Computed values

## SrCa3FePtO8 [No. 38]
r2SCAN results
average distance from Ca to its 9 nearest neighbors: 2.611 Å